Computed values

| Compound | System | Functional | Remark | ²H C_Q [MHz] | EFG asymmetry parameter η |
|---|---|---|---|---|---|
| amorphous InGaZnO4 of low density (5.24 g/cm³) | H atom (of a hydroxyl; nearest O at 0.982 and 1.77 Å; its O has In at 2.20 Å (which has 6 O), In at 2.22 Å (6 O), In at 2.22 Å (6 O)) at interstitial H (charge +1; as a hydroxyl; nearest metals Zn at 2.4 Å, Zn at 2.4 Å, In at 2.7 Å, In at 2.7 Å and In at 2.7 Å) | HSE06 on r2SCAN geometries | such values missed their lab check, which had only other elements; a learned potential made the glass | 0.234 | 0.04 |
| amorphous In2O3 | H atom (of a hydroxyl; nearest O at 1.044 and 1.42 Å; its O has In at 2.14 Å (which has 6 O), In at 2.17 Å (6 O), In at 2.20 Å (5 O)) at interstitial H (charge +1; as a hydroxyl; nearest metals In at 2.5 Å, In at 2.6 Å, In at 2.7 Å, In at 2.7 Å and In at 2.7 Å) | HSE06 on r2SCAN geometries | such values missed their lab check, which had only other elements; a learned potential made the glass | 0.107 | 0.13 |
| amorphous In-Ga-Zn oxide (In:Ga:Zn = 1:3:2) | H atom (neighbours In at 1.82 Å (which has 3 O), In at 1.99 Å (4 O); nearest O at 2.60 and 2.64 Å) at an O vacancy holding one H (charge +1; as H on metal; the missing O was bonded to 2 In, 1 Ga and 1 Zn; nearest metals In at 2.1 Å, In at 2.2 Å, Ga at 2.2 Å, Zn at 2.6 Å and Zn at 3.6 Å) | r²SCAN | such values missed their lab check, which had only other elements; a learned potential made the glass | 0.057 | 0.32 |
| amorphous InGaZnO_x (In/Ga/Zn molar ratio 3/1/1) | H atom (neighbours Zn at 1.67 Å (which has 4 O), In at 1.94 Å (5 O); nearest O at 2.76 and 2.77 Å) at interstitial H (charge -1; as H on metal; nearest metals Zn at 1.7 Å, In at 1.9 Å, In at 3.0 Å, In at 3.3 Å and Ga at 3.4 Å) | LAK on r2SCAN geometries | such values missed their lab check, which had only other elements; a learned potential made the glass; usually not the lowest form at this charge | 0.064 | 0.27 |
| a-In-Zn-O (cation ratio In:Zn = 2:1) | H atom (neighbours In at 1.85 Å (which has 4 O), In at 1.97 Å (3 O); nearest O at 2.43 and 2.56 Å) at an O vacancy holding one H (charge -1; as H on metal; the missing O was bonded to 3 In; nearest metals In at 1.5 Å, In at 2.1 Å, In at 2.4 Å, Zn at 2.4 Å and In at 3.6 Å) | LAK on r2SCAN geometries | such values missed their lab check, which had only other elements; a learned potential made the glass; it may ionize in a larger cell; metals trap two of the electrons, and in HSE06 such forms are almost never as stable as charge +1; includes a lasting rearrangement of the glass | 0.054 | 0.30 |
| amorphous In-Ga-Zn oxide (In:Ga:Zn = 1:2:1) | H atom (neighbours In at 1.78 Å (which has 4 O); nearest O at 2.58 and 2.73 Å) at interstitial H (charge -1; as H on metal; nearest metals In at 1.8 Å, In at 2.6 Å, In at 3.2 Å, In at 3.4 Å and Ga at 3.4 Å) | r²SCAN | such values missed their lab check, which had only other elements; a learned potential made the glass; usually not the lowest form at this charge | 0.048 | 0.10 |
| amorphous InGaZnO_x (In/Ga/Zn molar ratio 2/1/1) | H atom (of a hydroxyl; nearest O at 0.969 and 2.46 Å; its O has Zn at 1.99 Å (which has 4 O), In at 2.23 Å (6 O), In at 2.35 Å (7 O)) at interstitial H (charge -1; as a hydroxyl; nearest metals Zn at 2.3 Å, In at 2.6 Å, In at 2.7 Å, In at 3.0 Å and In at 3.0 Å) | r²SCAN | such values missed their lab check, which had only other elements; a learned potential made the glass; it may ionize in a larger cell; metals trap two of the electrons, and in HSE06 such forms are almost never as stable as charge +1 | 0.292 | 0.04 |
| amorphous In-Ga-Zn oxide (In:Ga:Zn = 2:2:1) | H atom (of a hydroxyl; nearest O at 0.963 and 2.36 Å; its O has In at 2.14 Å (which has 6 O), In at 2.15 Å (5 O)) at interstitial H (charge -1; as a hydroxyl; nearest metals In at 2.6 Å, In at 2.6 Å, In at 2.8 Å, Zn at 3.1 Å and In at 3.2 Å) | HSE06 on r2SCAN geometries | such values missed their lab check, which had only other elements; a learned potential made the glass; metals trap two of the electrons, and in HSE06 such forms are almost never as stable as charge +1; includes a lasting rearrangement of the glass | 0.313 | 0.03 |
| amorphous In-Ga oxide (In:Ga = 1:1) | H atom (neighbours In at 1.89 Å (which has 4 O), In at 1.96 Å (5 O); nearest O at 2.55 and 2.56 Å) at interstitial H (charge -1; as H on metal; nearest metals In at 1.9 Å, In at 2.0 Å, Ga at 2.6 Å, In at 2.9 Å and Ga at 3.4 Å) | HSE06 on r2SCAN geometries | such values missed their lab check, which had only other elements; a learned potential made the glass; usually not the lowest form at this charge; includes a lasting rearrangement of the glass | 0.061 | 0.04 |
| amorphous InGaZnO_x (In/Ga/Zn molar ratio 1/1/2) | H atom (of a hydroxyl; nearest O at 0.966 and 2.62 Å; its O has Zn at 1.91 Å (which has 4 O), Zn at 2.05 Å (5 O)) at interstitial H (charge -1; as a hydroxyl; nearest metals Zn at 2.5 Å, Zn at 2.6 Å, Ga at 2.9 Å, In at 3.4 Å and Ga at 3.5 Å) | LAK on r2SCAN geometries | such values missed their lab check, which had only other elements; a learned potential made the glass; metals trap two of the electrons, and in HSE06 such forms are almost never as stable as charge +1 | 0.304 | 0.06 |
| amorphous In-Ga-Zn oxide (In:Ga:Zn = 2:3:1) | H atom (of a hydroxyl; nearest O at 1.000 and 1.75 Å; its O has Ga at 2.01 Å (which has 5 O), Zn at 2.05 Å (5 O), Ga at 2.14 Å (5 O)) at interstitial H (charge -1; as a hydroxyl; nearest metals Zn at 2.5 Å, Ga at 2.5 Å, Ga at 2.6 Å, Ga at 2.8 Å and Ga at 3.2 Å) | r²SCAN | such values missed their lab check, which had only other elements; a learned potential made the glass; metals trap two of the electrons, and in HSE06 such forms are almost never as stable as charge +1 | 0.194 | 0.02 |
| a-In-Zn-O (cation ratio In:Zn = 1:5) | H atom (neighbours Zn at 1.58 Å (which has 3 O), Zn at 1.78 Å (4 O); nearest O at 2.45 and 2.73 Å; H at 2.12 Å) at an O vacancy holding two H (charge 0; as two H on metals; the missing O was bonded to 1 In and 3 Zn; nearest metals Zn at 2.0 Å, Zn at 2.1 Å, In at 2.4 Å, Zn at 2.6 Å and Zn at 2.6 Å) | LAK on r2SCAN geometries | such values missed their lab check, which had only other elements; a learned potential made the glass | 0.058 | 0.69 |